formula; symmetry; case; theory; remark; result
TEGa on the clean Ni(111) surface; -; molecularly adsorbed at 1.20 per nm²; r²SCAN+rVV10; at best metastable, as a reacted form is lower in r2SCAN+rVV10; "min. d(Ga–Ni), adsorbate Ga to surface Ni 2.44 Å; min. d(C–Ni), adsorbate C to surface Ni 2.32 Å; largest change in Ga-C bond length on adsorption 0.132 Å; largest change in C-H bond length on adsorption 0.024 Å"
zirconium(IV) carbide (ZrC); Fm-3m; (001)[110] shear loading, all other σ_ij = 0; r2SCAN meta-GGA; -; "min. Zr-C distance at max. stress (neighbors defined at zero strain) 2.33 Å; maximum Zr–C bond length at peak stress (bonds as defined in the unstrained crystal) 2.48 Å"
α-quartz GeO2; P3121; F on O's site next to a vacancy of O, charge 0, spin 1/2, about C1 symmetry, nucleus: O with 2 Ge at 1.73 to 1.79 Å, 1.79 Å from the atom with the most spin; DD-PBE0 on HSE06 geometries; this charge is never the stable one; "¹⁷O isotropic hyperfine coupling constant -60.8 MHz; A_dip(¹⁷O) (A∥ = A_iso + 2A_dip) -8.71 MHz; electric quadrupole interaction constant eQV_zz/h of O-17 -7.81 MHz; integrated spin magnetization in the atom's Voronoi volume 0.054 electrons"
chd adsorbed on Ir(111) precovered with 3.1 acac per nm²; -; 1.61 nm² cell, acac: acetylacetonate, chd: 1,3-cyclohexadiene; rev-vdW-DF2; "the layer has a lower arrangement that the search missed; the search may have missed a lower arrangement of the layer"; max. C-C bond length (adsorbate) 1.53 Å
a bilayer of SnSSe (S-Sn-Se from the bottom) on SnSe2 in AbC BcA stacking; -; sites lettered from the bottom, anions in capitals, strained to a common lattice; optB86b-vdW; not checked against measurements; "VBM relative to the vacuum level above -5.735 eV; conduction band edge with respect to the vacuum level above the slab -5.447 eV"
zirconium (Zr); P63/mmc; B trapped at a vacancy, B adjacent to 6 Zr; r2SCAN meta-GGA; -; "B LVM energy (lowest of 3 modes, fixed host) 62 meV; B LVM energy (middle of 3 modes, fixed host) 67 meV; highest B vibrational frequency ħω in the rigid-lattice approximation 68 meV"
wurtzite aluminium nitride; -; vacancy–C complex (VAl–CN), total magnetic moment 1 μB for q = -1 and 0 μB for q = -2; HSE06 hybrid DFT; "one charge is never the lowest (negative U); such values missed their lab check"; "spectral width of the emission at T = 0 K (e⁻ capture, initial q = -1) 0.53 eV; free-to-bound emission linewidth at 0 K (hole capture in charge state -2) 0.44 eV"
cubic lanthanum(III) oxide; -; Ru interstitial (Ru_i); r²SCAN with HSE06 band edges; "a lower state may be missing; a further charge may be stable"; "most positive stable charge state 5 e; minimum stable charge state 0.00 e"
titanium(IV) carbide (TiC); Fm-3m; cleavage on the (211) plane, cleavage plane bisecting an atomic layer, C and Ti terminations on the two sides; r²SCAN+rVV10 on r²SCAN geometries; "not checked against measurements; may depend on the slab's thickness; r2SCAN probably overstates the clean faces' magnetism; the clean faces are a reconstruction, which may need heat to form"; ideal work of separation to form two surfaces relaxed with (1×1) periodicity 7.07 J m-2
amorphous 3:1:1 indium-gallium-zinc oxide; -; "O atom (neighbours Ga at 1.90 Å (which has 4 O), In at 2.15 Å (5 O), In at 2.32 Å (6 O), In at 2.32 Å (6 O); 2.04 Å from the defect) at an O vacancy (charge +2; the missing O was bonded to 2 In and 1 Ga; nearest metals Ga at 1.8 Å, In at 2.0 Å, In at 2.5 Å, In at 3.4 Å and Zn at 3.5 Å), broadened by 1 eV, energy scale aligned to the experimental peak of ZnO"; LAK with a full core hole on r²SCAN geometries; "such values missed their lab check; a learned potential made the glass; includes a lasting rearrangement of the glass"; "O K-edge XANES onset energy at σ = 0.25 Mb 531.88 eV; O K-edge absorption centroid position in the 528–548 eV window 538.28 eV; location of the 1st of 3 maxima in the O K-edge absorption cross-section 534.0 eV; position of the 2nd of 3 oxygen K-edge absorption peaks 538.8 eV; O K-edge XANES peak position (peak 3 of 3) 544.3 eV"
amorphous In-Ga-Zn oxide (In:Ga:Zn = 1:4:1); -; "O atom (bonded to 3 In; 3.96 Å from the defect) at an O vacancy (charge 0; the missing O was bonded to 3 Ga; nearest metals Ga at 1.4 Å, Ga at 1.7 Å, Ga at 2.0 Å, Ga at 3.3 Å and Ga at 3.7 Å)"; r2SCAN meta-GGA; "not checked against measurements; a learned potential made the glass; includes a lasting rearrangement of the glass; with the core hole its sign may differ"; "initial-state ΔBE(O 1s) vs. the O mean in the defect-free film -0.66 eV; defect-induced initial-state shift in the O 1s binding energy of the same atom 0.13 eV"
wz-GaN:Zn,Ti with 8.33% Zn and 8.33% Ti as percentages of all cation sites; -; (0001) film, -2% biaxial strain, Ga40Zn4Ti4N48 SQS cell, homogeneous polarization switching via the h-BN-like structure; DFT-LDA; not checked against measurements; "polarisation switching barrier 577.3 meV per formula unit; ΔE(reversed − initial), same dopant site occupancy 2.0 meV per formula unit; spontaneous polarisation along c, taken as half the switched charge 143.2 μC/cm2"
wolfram (W); Im-3m; ordered alloy with Cu on 1 of 16 W sites, W15Cu cell in Pm-3m, no net charge, uniaxial-stress tension in [100], other stress components zero; DFT (PBEsol); "not checked against measurements; earlier instabilities weren't tested"; "theoretical tensile strength, taken at the first true-stress peak 23.3 GPa; ε_eng at peak tensile stress 12.5 %; relative change in ideal tensile strength (ITS) compared with the undoped material -21.9 %"
α-quartz silicon(IV) oxide; P3221; F–Zr complex (F_i–Zr_Si), charge 0, spin 1/2, about C1 symmetry, nucleus: Si with 4 O at 1.60 to 1.62 Å, 4.58 Å from the atom with the most spin; HSE06 hybrid DFT; the isotropic part lacks core polarization; "isotropic hyperfine interaction with the ²⁹Si nucleus 0.81 MHz; ²⁹Si anisotropic hyperfine parameter b (with A∥ = a + 2b) -0.26 MHz"
amorphous InGaZnO4; -; "O atom (bonded to 3 In; 2.93 Å from the defect) at an O vacancy with one H 4.0 Å away (charge -1; as H on metal; the missing O was bonded to 1 In, 1 Ga and 1 Zn; the metals nearest to the vacant site are Ga at 1.4 Å, In at 1.7 Å, Zn at 2.2 Å, Zn at 3.3 Å and In at 3.5 Å)"; HSE06 on r²SCAN geometries; "such values missed their lab check; a learned potential made the glass; metals trap two of the electrons, and in HSE06 such forms are almost never as stable as charge +1"; NQCC C_Q for ¹⁷O 6.89 MHz
amorphous ternary oxide containing indium and zinc in a mole ratio of 1 to 2; -; "Zn atom (bonded to 4 O; 3.83 Å from the defect) at interstitial H (charge -1; as a hydroxyl; nearest metals Zn at 2.4 Å, Zn at 2.5 Å, Zn at 2.5 Å, Zn at 2.5 Å and In at 3.1 Å)"; r2SCAN meta-GGA; "not checked against measurements; a learned potential made the glass; it may ionize in a larger cell; metals trap two of the electrons, and in HSE06 such forms are almost never as stable as charge +1; includes a lasting rearrangement of the glass; without the cell's charged background, about 0.2 eV higher per unit of positive charge; with the core hole its sign may differ"; "initial-state ΔBE(Zn 1s) vs. the Zn mean in the defect-free film 0.55 eV; defect-induced initial-state shift in the Zn 1s binding energy of the same atom 0.40 eV"
theta-aluminium oxide; -; vacancy–N complex (VAl–NO), charge -1, spin 1/2, on the Al site with 4 O at a mean 1.77 Å and the O site with 3 Al at a mean 1.79 Å, about C1 symmetry, nucleus: Al with 3 O at 1.74 to 1.78 Å and 1 N at 1.89 Å, 1.89 Å from the atom with the most spin; DD-PBE0 on HSE06 geometries; this charge is never the stable one; "²⁷Al C_Q 11.2 MHz; integrated spin magnetization in the atom's Voronoi volume 0.007 electrons"
Zn_Al point defect close to the interface of amorphous Al2O3 on amorphous InGaZnO4; -; 4-coordinated site (all O) in amorphous Al2O3, 0.4 Å away from interface 2; HSE06 hybrid DFT; "one site in one model; involves a charge at which the stack's own anions bond to each other; not converged with the cell's size; this method missed its lab check"; effective correlation energy U (negative for negative-U behavior), charge state 0 -0.13 eV
amorphous 3:2:1 indium-gallium-zinc oxide; -; "In atom (bonded to 5 O; to 6 O without the defect; 2.43 Å from the defect) at an O vacancy holding one H (charge -1; as H on metal; the missing O was bonded to 2 In, 1 Ga and 1 Zn; nearest metals Ga at 1.9 Å, Zn at 2.1 Å, In at 2.2 Å, In at 2.4 Å and In at 3.6 Å)"; r2SCAN meta-GGA; "such values missed their lab check, which had only other elements; a learned potential made the glass; it may ionize in a larger cell; metals trap two of the electrons, and in HSE06 such forms are almost never as stable as charge +1; the sign means little, as η is near 1"; "C_Q(¹¹⁵In) 195 MHz; asymmetry η_Q of the quadrupole coupling tensor 0.94"
interstitial H in amorphous In-Ga-Zn oxide (In:Ga:Zn = 4:1:1); -; mean over samples; HSE06 (relaxed in HSE06) + transition-state theory with r²SCAN prefactors; "a learned potential made the glass; the activation energy is too high, to judge by measurements"; "log10 D_eff [cm²/s] (T = 100 °C, E_F = CBM, trapping at q = -1) -18.7; log10 D_eff [cm²/s] (T = 200 °C, E_F = CBM, trapping at q = -1) -15.0; log10 D_eff [cm²/s] (T = 300 °C, E_F = CBM, trapping at q = -1) -12.6; log10 D_eff [cm²/s] (T = 400 °C, E_F = CBM, trapping at q = -1) -10.9"
bixbyite In2O3; Ia-3; Sn on In's site next to a vacancy of In, on the In site with 6 O neighbours at a mean 2.18 Å and the In site with 6 O neighbours at a mean 2.19 Å, net spin 1 μB at charge +1 and 0 μB at charge 0; r2SCAN meta-GGA; one charge is never the lowest (negative U); "mass-weighted structural difference ΔQ = (Σ m_i ΔR_i²)^½ between charge states +1 and 0 3.37 amu^½ Å; maximum displacement of any atom between the q = +1 and q = 0 geometries 0.13 Å"
beta-gallia; -; Cl–Ca complex (ClO–CaGa), ground-state configuration in each charge state; HSE06 hybrid DFT; not checked against measurements; "ΔE_f (q = 0) at a hydrostatic volume change ΔV/V_0 = -1.5% 372 meV; ΔE_f (q = 0) at a hydrostatic volume change ΔV/V_0 = +1.5% -365 meV; ΔE_form (-2% biaxial strain, (001) plane, q = 0) 613 meV; ΔE_form (+2% biaxial strain, (001) plane, q = 0) -622 meV; ΔE_f (q = 0) at -1% strain under uniaxial stress along [100] 67 meV; ΔE_f (q = 0) at +1% strain under uniaxial stress along [100] -69 meV"
Sn at the (11-24)[1-100] symmetric tilt grain boundary in hcp Ru; -; occupying Ru lattice sites, 3.1 solutes per nm²; PBEsol + Landauer transport; "the same calculation in r2SCAN missed its lab check on pure metals' clean boundaries; may not be converged"; "additional specific resistance due to the solute 0.016 fΩ m²; ASR (area-specific resistance) 0.758 fΩ m²; mean electron reflectance 57.0 %; Landauer conductance per unit area 0.7527 ×10¹⁵ S/m²"
amorphous ternary oxide containing gallium and zinc in a mole ratio of 5 to 1; -; O atom (bonded to 3 Ga at 1.84 to 1.96 Å), quenched sample no. 4, free of defects; LAK on r²SCAN geometries; "such values missed their lab check; a learned potential made the glass"; NQCC C_Q for ¹⁷O 4.87 MHz
hafnium zirconate (HfZrO4); Pc; H–vacancy complex (H_i–V_O), O position, neighbour shell 1 Hf + 2 Zr averaging 2.11 Å, spin moment 0 μB at q = -1, 1 μB at q = -2, metastable at q = -1; HISS; this method missed its lab check; "(-/2-) charge transition level above the VBM 5.78 eV; (-/2-) charge transition level below the CBM 0.71 eV"
amorphous ternary oxide containing indium and zinc in a mole ratio of 5 to 1; -; "O atom (bonded to 3 In; 3.89 Å from the defect) at interstitial H (charge -1; as a hydroxyl; nearest metals Zn at 2.4 Å, In at 2.6 Å, In at 2.9 Å, In at 3.0 Å and In at 3.0 Å)"; HSE06 on r²SCAN geometries; "such values missed their lab check; a learned potential made the glass; the structure isn't a minimum in HSE06; it may ionize in a larger cell; metals trap two of the electrons, and in HSE06 such forms are almost never as stable as charge +1; includes a lasting rearrangement of the glass"; NQCC C_Q for ¹⁷O 5.15 MHz
neutral aqueous hydrolysis of SiH2(GeH3)–OH (a cluster mimicking SiGe) at the Si–O bond; -; 3 additional explicit water molecules, pure water, associative mechanism; r²SCAN-D4/SMD//B3LYP-D4; "this method missed its lab check; the change with temperature is unreliable"; "decadic logarithm of the Eyring–Polanyi rate per bond in s⁻¹ at 80 °C in neat water 0.0; decadic logarithm of the Eyring–Polanyi rate per bond in s⁻¹ at 160 °C in neat water 0.8"
diffusion of the pair of substitutional S and a vacancy on Si sites in bulk C11b MoSi2; -; -; r2SCAN meta-GGA; not checked against measurements; activation barrier for migration 1.15 eV
pristine cobalt (0001) substrate; -; "C atom (bonded to 3 H and C; one of 2 alike) of intact adsorbed acetylacetone (enol), 1.19 nm⁻² coverage"; RPBE ΔSCF on r²SCAN+rVV10 geometries; not checked against measurements; core-level C 1s binding-energy shift (relative to C bonded to 3 H and C in gaseous Hacac, a mean over 2 such atoms, after adding the adsorbate-free surface's work function) -1.59 eV
gas-phase reaction of the rhodium amidinate complex Rh(Me-amd)(CO)2 with atomic chlorine to form Rh(CH3NC(CH2)NCH3)(CO)2 and HCl; -; Me-amd: N,N'-dimethylacetamidinate; PW6B95-D3(BJ)//ωB97X-D3(BJ); the same calculation in ωB97M-V missed its lab check on transition metals' reaction enthalpies; molar reaction enthalpy Δ_rH at T = 298 K -32.3 kJ mol⁻¹
hexafluorobutadiene adsorbed on fluorinated bixbyite Y2O3(111), with 3.1 bridging F per nm²; -; molecularly adsorbed at 0.52 per nm²; rev-vdW-DF2//r²SCAN+rVV10; "not checked against measurements; at best metastable, as a reacted form is lower in r2SCAN+rVV10"; electronic adsorption energy ΔE_ads, exothermic negative -1.85 eV
rhombohedral BaTiO3; R3m; P on O's site; DD-RSH-CAM; this charge state isn't settled; "r_min(P–O), charge state q = +7 1.51 Å; off-center displacement of P (charge state +7) 1.04 Å; r_min(P–O), charge state q = +5 1.53 Å; off-center displacement of P (charge state +5) 1.51 Å; r_min(P–O), charge state q = +3 1.61 Å; off-center displacement of P (charge state +3) 1.27 Å"